The (110) facet of tetragonal Mo4Ta5Hf [P4/mmm] (film 4.5 angstroms in thickness) was studied in HSE12 (remark: doubtful: it includes the strain energy of another functional's geometry), where its surface energy γ equals 2.76 J/m^2.
Within HSE06, the (010) surface of Cs2TlAs [Amm2] (5.6 Å film) is found to have a surface energy γ of 0.14 J/m^2.
The (001) facet of orthorhombic Zn5FeSc6 [Immm] (film 20.6 angstroms in thickness) was studied in PBEsol, where its surface energy γ equals 1.42 J/m^2.
The (100) surface of LaRh2B2N [I4/mmm] (5.8 Å film) was studied in MS0 (remark: doubtful: it includes the strain energy of another functional's geometry), where its surface energy γ equals 2.03 J/m^2.